First-principles data

With HSE, we obtain for neutral vanadium on the Hf site in hafnium vanadium gallium nitride (HfV3Ga2N2) (P3m1, No. 156) (32-atom cell) a density of states within about 0.4 eV of the Fermi level of 0.472 states/eV per atom.
Calculations on a neutral W vacancy (8-fold site) in tantalum tungsten molybdenum arsenide (TaW2MoAs6) (Cm, No. 8) (30-atom cell) with r²SCAN yield a density of states within about 0.4 eV of the Fermi level of 0.406 states/eV per atom.
Calculations on Hf at the Ga position in Ga2Se2Te (I41md, No. 109) (1 in 12) with r²SCAN yield a lattice constant a of 7.397 Å, a lattice constant c of 10.88 Å, a mean distance from the doped site to its 4 nearest neighbours of 2.584 Å and a change in volume per atom of 2.174 %.
Calculations on In substituting for Cu in LaCuO3 (R-3c) (1 in 8) with GGA-PBEsol yield a density of states within about 0.4 eV of the Fermi level of 0.276 states/eV per atom.